Computed values

Q: What does ωB97M-V//r2SCAN+rVV10 give for Hf(NO3)4 adsorbed on a full inhibitor layer of (dimethylamino)trimethylsilane (bound by SiMe3(NMe2) + H* → SiC3H9* + C2H7N; 2.8 per nm²) on amorphous SiO2 with 4.1 OH/nm² (cell footprint 1.45 nm²) (remark: not checked against measurements; one patch of a glass that a learned potential made; the slab has a lower form)?
A: The adsorption energy for molecular (undissociated) adsorption, negative if favourable is -0.79 eV.

Q: What does ωB97M-V//r2SCAN+rVV10 give for dimethylbis(methylcyclopentadienyl)hafnium adsorbed on a full inhibitor layer of butanethiol (bound by BuSH + OH* → C4H9S* + H2O; 3.3 per nm²), less one molecule per cell, on amorphous HfO2 with 6.7 OH per nm² (1.19 nm² cell) (remark: not checked against measurements; one patch of a glass that a learned potential made)?
A: The adsorption energy for molecular (undissociated) adsorption, negative if favourable is -1.02 eV.